Calculated properties

When Li<sub>2</sub>ScAsSe<sub>4</sub> (P2/m, No. 10) is calculated with r²SCAN + SOC, the r2SCAN band gap with spin-orbit coupling is 1.36 eV. When CeOF<sub>2</sub> (P4/mmm, No. 123) is calculated with r²SCAN, the atomic volume is 21.6 Å³/atom.